First-principles data

wurtzite ZnO with Sn on 4.17% of the cation sites and compensating vacancies on 4.17% of the cation sites, stress-free, one quasi-random Zn44Sn2O48 cell, uniform polarization reversal through the layered hexagonal structure by HSE06 on r2SCAN+rVV10 geometries (remark: not checked against measurements) → switching barrier E$_b$ 74.8 meV per formula unit
wurtzite AlN co-doped with 25% Mg and 25% Hf on the cation sublattice, with the dopants filling adjacent basal planes one after another, zero stress, Al$_{24}$Mg$_{12}$Hf$_{12}$N$_{48}$ supercell, lowest-energy unconstrained polarization switching path found for 48 formula units by HSE06 on r2SCAN+rVV10 geometries (remark: not checked against measurements; its saddle is one of uniform reversal) → switching barrier E$_b$ 44.4 meV per formula unit
Pca2₁ ZrO$_2$ with 12.5% Ce on the cation sites, (001)-oriented film at +2% biaxial strain, single Zr$_{28}$Ce$_4$O$_{64}$ special quasirandom structure, lowest unconstrained polarization-switching path found for 32 formula units by r²SCAN (remark: not checked against measurements; the path passes a structure below both polar states) → switching barrier E$_b$ 8.6 meV per formula unit
Pca2₁ Hf$_{0.5}$Zr$_{0.5}$O$_2$ with 6.25% Sn on the cation sites, (111)-oriented film at 0% epitaxial strain, biaxial, one Hf$_{15}$Zr$_{15}$Sn$_2$O$_{64}$ special quasirandom structure, uniform switching through the Pbcm phase, oxygen ions passing through the cation planes by DFT-LDA (remark: not checked against measurements) → switching barrier E$_b$ 152.3 meV per formula unit, relative energy of the reversed state (initial state = 0, dopants not redistributed) 0.5 meV per formula unit, ½ΔP on switching, c-axis component 68.0 μC cm⁻²
wurtzite AlN with Zn on 8.33% of the cation sites and Zr on 8.33% of the cation sites, (0001) film at -3% biaxial strain, one quasi-random Al40Zn4Zr4N48 cell, uniform polarization reversal through the layered hexagonal structure by HSE06 on r2SCAN+rVV10 geometries (remark: not checked against measurements) → switching barrier E$_b$ 577.3 meV per formula unit
polar orthorhombic (Pca21) Hf0.5Zr0.5O2 with Ga on 3.12% of the cation sites and P on 3.12% of the cation sites, stress-free, one quasi-random Hf15Zr15GaPO64 cell, lowest unconstrained path found for polarization reversal in 32 formula units by r2SCAN+rVV10 (remark: not checked against measurements) → switching barrier E$_b$ 22.2 meV per formula unit
polar Pca2₁ phase of HfO$_2$ with 6.25 cat.% La and 6.25 cat.% Nb, biaxially strained (0%) (001) film, single Hf$_{28}$La$_2$Nb$_2$O$_{64}$ SQS, coherent polarization reversal by exchange of the polar and nonpolar spacer layers by r²SCAN (remark: not checked against measurements) → switching barrier E$_b$ 53.2 meV per formula unit, relative energy of the reversed state (initial state = 0, dopants not redistributed) -3.2 meV per formula unit, ½ΔP on switching, c-axis component 49.7 μC cm⁻²
polar Pca2₁ phase of Hf$_{0.5}$Zr$_{0.5}$O$_2$ with 6.25 cat.% Y and 6.25 cat.% Ta, biaxially strained (+2%) (001) film, single Hf$_{14}$Zr$_{14}$Y$_2$Ta$_2$O$_{64}$ SQS, coherent polarization reversal by exchange of the polar and nonpolar spacer layers by GGA-PBEsol (remark: not checked against measurements) → switching barrier E$_b$ 11.5 meV per formula unit, relative energy of the reversed state (initial state = 0, dopants not redistributed) -2.5 meV per formula unit, ½ΔP on switching, c-axis component 45.9 μC cm⁻²
polar Pca2₁ phase of ZrO$_2$ with 3.12 cat.% Sc and 3.12 cat.% V, stress-free, one Zr$_{30}$ScVO$_{64}$ SQS, homogeneous ferroelectric reversal along the tetragonal-mediated path by r2SCAN+rVV10 (remark: not checked against measurements; probably an upper bound) → switching barrier E$_b$ 25.9 meV per formula unit
polar orthorhombic (Pca21) ZrO2 with La on 6.25% of the cation sites and compensating vacancies on 1.56% of the O sites, (001) film at -1% biaxial strain, one quasi-random Zr30La2O63 cell, uniform polarization reversal with the polar and spacer layers swapping roles by r2SCAN+rVV10 (remark: not checked against measurements) → switching barrier E$_b$ 39.7 meV per formula unit, relative energy of the reversed state (initial state = 0, dopants not redistributed) 33.4 meV per formula unit, ½ΔP on switching, c-axis component 47.4 μC cm⁻²
zinc-doped ZrO$_2$ in the polar Pca2_1 phase, Zn on 3.12% of cation sites with compensating V_O on 1.56% of O sites, biaxially strained (0%) (111) film, single Zr$_{31}$ZnO$_{63}$ SQS, coherent polarization reversal by exchange of the polar and nonpolar spacer layers by GGA-PBEsol (remark: not checked against measurements) → switching barrier E$_b$ 38.8 meV per formula unit, relative energy of the reversed state (initial state = 0, dopants not redistributed) 19.3 meV per formula unit, ½ΔP on switching, c-axis component 49.9 μC cm⁻²
Sc,H-codoped polar orthorhombic Hf$_{0.5}$Zr$_{0.5}$O$_2$ (Pca2₁) with Sc on 6.25% of cation sites and H on 3.12% of anion sites, zero stress, single Hf$_{15}$Zr$_{15}$Sc$_2$O$_{62}$H$_2$ SQS cell, homogeneous polarization switching with polar and spacer layers interchanged by HSE06 on r2SCAN+rVV10 geometries (remark: not checked against measurements; may be too low, as this method's own top may lie elsewhere; another path to the same state is lower) → switching barrier E$_b$ 59.7 meV per formula unit